{"formula": "orthorhombic ScSi₃", "sg": "Cmcm", "case": "nitrogen interstitial", "xc": "r2SCAN meta-GGA", "binding energy of one added N atom [eV]": 0.12, "volume that one added N atom takes up [Å³]": 6.8, "change of the cell's net moment with one N atom added [μB]": 0.00}
{"formula": "monoclinic Ca₂CuGa₃", "sg": "Cm", "case": "nitrogen interstitial", "xc": "r2SCAN meta-GGA", "binding energy of one added N atom [eV]": 0.43, "volume that one added N atom takes up [Å³]": 9.2, "change of the cell's net moment with one N atom added [μB]": 0.00}